Calculated properties

triclinic AlIn₅As₆ (P1̄), point defect Alᵢ (q = 0), 36-atom cell, from the pure elements
functional: HSE06
remark: doubtful: it includes the strain energy of another functional's geometry
E_form: -0.9 eV

tetragonal Mo₆WNb (P4/mmm), point defect V_Mo (q = 0) (site 3 of 3), 32-atom cell, from the pure elements
functional: HSE06
remark: doubtful: it includes the strain energy of another functional's geometry
E_form: 4.0 eV

Mg3Y3IrPt2 (P31m), neutral Pt vacancy, 27-atom cell, from the pure elements
functional: PBEsol
E_form: 2.9 eV

Sn3Ge7Si2 (Cm), neutral Ge vacancy (site 2 of 7), 36-atom cell, from the pure elements
functional: SevenNet-0 (machine-learned potential)
E_form: 0.5 eV

tetragonal CaC₄O₄ (I4₁/amd), point defect V_C (q = 0) (2-fold site), 36-atom cell, from the pure elements
functional: PBEsol
E_form: 1.4 eV

HfNbRh6 (P4/mmm), neutral Hf-on-Rh antisite (site 1 of 2), 32-atom cell, from the pure elements
functional: PBEsol
E_form: 0.4 eV

rhombohedral IrO₃ (R3̄c), point defect V_O (q = 0), 32-atom cell, O-rich
functional: LDA
remark: doubtful: it includes the strain energy of another functional's geometry
E_form: 3.0 eV

HfPdNiAl (P-3m1), neutral Al interstitial, 32-atom cell, from the pure elements
functional: rev-vdW-DF2
remark: doubtful: it includes the strain energy of another functional's geometry
E_form: 0.4 eV

tetragonal NbTaTi₂C₄ (I4/mmm), point defect V_Ti (q = 0), 32-atom cell, from the pure elements
functional: optB88-vdW
remark: doubtful: it includes the strain energy of another functional's geometry
E_form: 6.2 eV

rhombohedral BiRhMg₂O₆ (R3), point defect Bi_Mg (q = 0) (site 2 of 2), 40-atom cell, from the pure elements
functional: PBEsol
E_form: 3.9 eV

orthorhombic Ga₃Ca₅ (Fmmm), point defect Ca_Ga (q = 0) (site 2 of 3), 32-atom cell, Ga-rich
functional: PBEsol
E_form: 2.6 eV

tetragonal AlLa₅Mg₄ (P4/mmm), point defect Mg_Al (q = 0), 40-atom cell, from the pure elements
functional: r2SCAN+D3(BJ)-ATM+SOC
remark: doubtful: it includes the strain energy of another functional's geometry
E_form: 0.4 eV